Compound & Space group & Case & Functional & Remark & Result \\
\hline
pristine W(110) & - & surface W atom (bonded to 10 W, and to C and O of the adsorbate; 0.1 Å above the adsorbate-free surface's top heavy atom) beside intact adsorbed acetone, coverage 0.88 per nm² & r2SCAN on r2SCAN+rVV10 geometries & - & ground-state q_Bader(W) 0.34 e; net Bader charge of the core-ionized tungsten atom, core-hole charge included -0.24 e \\
W-for-Ta substitution in amorphous Ta4N5 & - & mean over sites & DFT (r2SCAN) & a learned potential made the glass & Bader charge on the W atom 1.51 e; volume assigned to tungsten by Bader partitioning of the charge density 13.7 Å3; magnetic moment of W 0.0 μ_B; shortest interatomic distance from W 2.04 angstrom \\
tungstenite (tungsten disulfide) & P63/mmc, no. 194 & H in an interstitial position, 2H polytype, at the measured lattice, charge +1 & DFT (r2SCAN) & - & average net Bader charge of 3 tungsten atoms at a distance of 1.9 Å from the defect centre 1.44 e; average net Bader charge of 6 sulfur atoms at a distance of 2.4 Å from the defect centre -0.64 e; average net Bader charge of 3 tungsten atoms at a distance of 3.7 Å from the defect centre 1.38 e; average net Bader charge of 3 sulfur atoms at a distance of 4.0 Å from the defect centre -0.66 e \\
one tungsten atom on free-standing graphene with a six-atom hole (one ring) whose 6 rim atoms are replaced by oxygen & - & where it lands & r2SCAN+rVV10 & - & Bader charge on the W atom 0.59 e; Hirshfeld moment on W 3.86 μ_B; total magnetisation 4 μ_B; d_min(W–C) 2.11 angstrom \\
2H-tungsten diselenide & - & N–Cl complex (N_Se–Cl_Se), 2H polytype, at the measured lattice, charge 0 & DFT (r2SCAN) & - & average net Bader charge of 3 tungsten atoms at a distance of 1.8 Å from the defect centre 1.36 e; average net Bader charge of 6 selenium atoms at a distance of 3.5 Å from the defect centre -0.56 e; average net Bader charge of 4 selenium atoms at a distance of 3.8 Å from the defect centre -0.54 e; average net Bader charge of 2 selenium atoms at a distance of 3.9 Å from the defect centre -0.54 e \\
Ta4N3 & I4/mmm, no. 139 & interstitial W (W_i) diffusion, an ordered alloy & DFT (r2SCAN) & - & Bader charge of W in the lowest-energy configuration -0.20 e; magnetic moment of the tungsten atom in the minimum-energy configuration 0.0 μ_B; relaxation volume in the lowest-energy state 20.2 Å3; shortest W–N interatomic distance in the most stable configuration 2.28 angstrom; shortest W–Ta interatomic distance in the most stable configuration 2.38 angstrom \\
pristine Mo(110) & - & W atom (in Cl4W; bonded to 4 Cl, and to 3 Mo of the surface) of the adsorbed product of the step WCl5 → WCl4* + Cl*, coverage 0.89 per nm² & r2SCAN on r2SCAN+rVV10 geometries & the product may have lower forms & ground-state q_Bader(W) 0.96 e; net Bader charge of the core-ionized tungsten atom, core-hole charge included 0.59 e; adsorbate Bader electron gain in the core-hole state (overstates charge transfer) 1.21 \\
W-for-Ti substitution in amorphous TiSi & - & mean over sites & DFT (r2SCAN) & a learned potential made the glass & Bader charge on the W atom -0.08 e; volume assigned to tungsten by Bader partitioning of the charge density 18.4 Å3; magnetic moment of W 0.0 μ_B; shortest interatomic distance from W 2.52 angstrom \\
additional tungsten atom in the amorphous Ti42Si8N50 matrix & - & relaxed from the largest voids, mean over sites & DFT (r2SCAN) & a learned potential made the glass & Bader charge of W at the saddle point of the lowest-barrier hop 0.79 e; Bader volume of W at the transition state of the easiest hop 17.4 Å3; W magnetic moment at the saddle point of the easiest hop 0.1 μ_B; closest-atom distance from W at the transition state of the lowest-barrier diffusion hop 2.01 angstrom \\
bare monoclinic-phase HfO2 (-111) substrate & - & W atom (in F5W; bonded to 5 F, and to 2 O of the surface) of reacted WF6 (split into F5W (on Hf and O) and F (on Hf)), coverage 0.76 per nm² & r2SCAN on r2SCAN+rVV10 geometries & other products may be lower & ground-state q_Bader(W) 3.28 e \\
W adatom on free-standing 1L 1H-MoSe2 with a MoSe6 nanopore (one Mo and all six Se bonded to it absent) & - & where it lands & r2SCAN+rVV10 & - & Bader charge on the W atom 0.71 e; Hirshfeld moment on W 0.00 μ_B; total magnetisation 0 μ_B; d_min(W–Se) 2.55 angstrom; d_min(W–Mo) 2.92 angstrom \\
1H-TaS2 monolayer, free-standing, with one top-side S point vacancy and one W atom & - & where it lands from above & rev-vdW-DF2 & - & Bader charge on the W atom 0.28 e; Hirshfeld moment on W 0.00 μ_B; total magnetisation 0 μ_B; d_min(W–S) 2.43 angstrom; d_min(W–Ta) 2.57 angstrom \\